| Formula | Case | Theory | Remark | Result |
|---|---|---|---|---|
| SiH₃ adsorbed on silanol-terminated α-quartz SiO₂(0001), 9.7 geminal Si–OH nm⁻² | adsorbed without dissociation, 0.70/nm² | HSE06-D3//r²SCAN+rVV10 | the same calculation in r2SCAN+rVV10 missed its lab check | E_ad (negative values indicate attraction to the surface) -0.23 eV |
| SiMe2Cl2 adsorbed on hydroxylated monoclinic HfO2(-111), with 2.3 terminal OH and 2.3 bridging OH per nm² | adsorbed without dissociation, 0.76/nm² | r²SCAN+rVV10 | not checked against measurements; partly dissociated, with a bond stretched by over 18%; at best metastable, as a reacted form is lower in r2SCAN+rVV10 | E_ad (negative values indicate attraction to the surface) -1.20 eV |
| SiH3(NMe2) adsorbed on bare CoSi2(111), ending in a Si-Co-Si trilayer | adsorbed without dissociation, 0.91/nm² | vdW-DF2 | not checked against measurements; at best metastable, as a reacted form is lower in r2SCAN+rVV10 | E_ad (negative values indicate attraction to the surface) -0.54 eV |
| atomic O adsorbed on fluorinated wurtzite ZnO(10-10), with 11.9 F per nm² | 0.75 adsorbates per nm² | RPBE-D3//r²SCAN+rVV10 | not checked against measurements; the surface is metastable, as it has a lower form; a bond of the surface opens | E_ad (negative values indicate attraction to the surface) -1.94 eV; ΔE_ads relative to ½ O₂(g) 0.96 eV |
| AlEt3 adsorbed on bare Ni(111) | adsorbed without dissociation, 1.20/nm² | rev-vdW-DF2 | the same calculation in r2SCAN+rVV10 missed its lab check; counts from the monomer, though the vapour can be largely dimers; at best metastable, as a reacted form is lower in r2SCAN+rVV10 | E_ad (negative values indicate attraction to the surface) -1.87 eV |
| AlClI₂ on Al-terminated θ-CuAl₂(001) | - | r²SCAN+rVV10//rev-vdW-DF2 | the same calculation in rev-vdW-DF2 missed its lab check | adsorption energy, with more negative values meaning stronger binding -2.07 eV; ΔE_f [Al(s), HCl(g), HI(g), H₂(g) reference] -4.99 eV |
| BCl₃ on fluorinated α-Al₂O₃(0001), bridging F density 15.3 × 10¹⁴ cm⁻² | adsorbed without dissociation, 0.73/nm² | RPA@PBEsol//r²SCAN+rVV10 | not checked against measurements | E_ad (negative values indicate attraction to the surface) -0.20 eV |
| SiH₃Cl adsorbed on (112)-oriented, Si-terminated tetragonal MoSi₂ after prior adsorption of 12.1 O atoms/nm² | 1.24 nm² surface supercell | rev-vdW-DF2 | this method missed its lab check on clean surfaces; the surface itself rearranges; the layer has a lower arrangement that the search missed; may include a further rebuilding of the surface | adsorption energy, with more negative values meaning stronger binding -0.56 eV |
| SiMe4 adsorbed on TiN(111), with a full layer of O in the places of the next N | coverage 1.08 per nm², intact | rev-vdW-DF2 | not checked against measurements; an idealized termination | E_ad (negative values indicate attraction to the surface) -0.32 eV |
| IrI₃/Ir(111) | - | r²SCAN+rVV10//rev-vdW-DF2 | the same calculation in rev-vdW-DF2 missed its lab check | adsorption energy, with more negative values meaning stronger binding -6.66 eV; ΔE_f (vs. Ir(s), HI(g), H₂(g)) -4.69 eV |
| aniline adsorbed on fluorinated bixbyite Y2O3(111), with 3.1 bridging F per nm² | adsorbed without dissociation, 0.52/nm² | ωB97M-V//r²SCAN+rVV10 | not checked against measurements | E_ad (negative values indicate attraction to the surface) -1.86 eV |
| SiH₂ adsorbed on silicon (100)-(2×1) with one OH and one H on every dimer, the OH groups lined up on the same side of the row | adsorbed without dissociation, 0.85/nm² | rev-vdW-DF2//r²SCAN+rVV10 | not checked against measurements; at best metastable, as a reacted form is lower in r2SCAN+rVV10 | E_ad (negative values indicate attraction to the surface) -1.45 eV |
| adsorbed CF₄ on θ-phase TaN(0001) with every next-layer N site taken by NH | adsorbed without dissociation, 1.12/nm² | vdW-DF2 | not checked against measurements; an idealized termination | E_ad (negative values indicate attraction to the surface) -0.19 eV |
| Ti(CH3)2Cp2 adsorbed on Si-terminated C54-TiSi2(111) precovered with 8.8 Si per nm² | 1.82 nm² cell | rev-vdW-DF2 | this method missed its lab check on clean surfaces; a pose with a barely broken bond is lower; an adsorbed state may be short-lived; the search may have missed a lower arrangement of the layer | adsorption energy, with more negative values meaning stronger binding -0.68 eV; weakening of adsorption relative to the clean surface (positive if weaker) -0.01 eV |
| SiH₃N(C(CH₃)(NCH₃))(CH₃) adsorbed on the Si-terminated (111) surface of NiSi₂ | - | r²SCAN+rVV10//rev-vdW-DF2 | the same calculation in rev-vdW-DF2 missed its lab check | adsorption energy, with more negative values meaning stronger binding -1.21 eV; formation energy referenced to gas-phase CH₄, NH₃, SiH₄ and H₂ 3.67 eV |
| CH₃NCH₂* on NiSi(010) (Ni/Si termination, cell with b < a < c) | - | rev-vdW-DF2 | this method missed its lab check | adsorption energy, with more negative values meaning stronger binding -2.44 eV; reaction energy to form it from the gases CH₄, NH₃ and H₂ 0.67 eV |
| Si(nPr)(OMe)3 adsorbed on Ru(0001), with a quarter layer of O in hcp hollows (2×2) | adsorbed without dissociation, 0.57/nm² | r²SCAN+rVV10 | not checked against measurements | E_ad (negative values indicate attraction to the surface) -1.67 eV |
| Ta(NtBu)(NEt2)3 adsorbed on Mo(110), with half a layer of O in threefold hollows (2×1) | adsorbed without dissociation, 0.55/nm² | vdW-DF2 | not checked against measurements | E_ad (negative values indicate attraction to the surface) -0.87 eV |
| AlCl3 adsorbed on bare 4H-SiC(11-20) | coverage 0.93 per nm², intact | rev-vdW-DF2//r²SCAN+rVV10 | the same calculation in r2SCAN+rVV10 missed its lab check; counts from the monomer, though the vapour can be largely dimers | E_ad (negative values indicate attraction to the surface) -3.37 eV |
| atomic Cl adsorbed on W(110), with half a layer of O in threefold hollows (2×1) | 0.88 adsorbates per nm² | r²SCAN+rVV10 | not checked against measurements | E_ad (negative values indicate attraction to the surface) -3.96 eV; ΔE_ads relative to ½ Cl₂(g) -2.65 eV |
| H₂S adsorbed on freestanding monolayer h-BN | adsorbed without dissociation, 0.74/nm² | r²SCAN+rVV10 | not checked against measurements | E_ad (negative values indicate attraction to the surface) -0.17 eV |
| H2O2 adsorbed on Rh(111) precovered with 6.0 CH3C per nm² | 1.01 nm² cell | RPBE//rev-vdW-DF2 | the same calculation in rev-vdW-DF2 missed its lab check on clean surfaces | adsorption energy, with more negative values meaning stronger binding 0.08 eV |
| tricarbonyl(2,3-dimethylbutadiene)ruthenium adsorbed on β-Si3N4(0001) with 6.0 NH2 and 6.0 NH per nm² | adsorbed without dissociation, 0.67/nm² | RPBE-D3//r²SCAN+rVV10 | not checked against measurements | E_ad (negative values indicate attraction to the surface) -0.62 eV |
| SiI2 adsorbed on Si-terminated ZrSi2(021) (axes c < a < b) | - | r²SCAN+rVV10//rev-vdW-DF2 | the same calculation in rev-vdW-DF2 missed its lab check | adsorption energy, with more negative values meaning stronger binding -2.81 eV; reaction energy to form it from the gases HI, SiH₄ and H₂ -2.63 eV |